Formula  Space group  System  Theory  Result
Ba2SrTi3O9  Amm2  -1.5% biaxial strain in the (010) plane  r²SCAN  hole mass (harmonic mean over directions) 1.220 m_e
ordered Mg0.4Hg0.4Zn0.2Se  Imm2, #44  -  PBEsol  hole mass (harmonic mean over directions) 0.198 m_e; shear modulus (Hill average) 16.09 GPa; Young's modulus (Hill average) 43.74 GPa; Poisson's ratio (Hill average) 0.359; longitudinal speed of sound in a polycrystal 3.583 km/s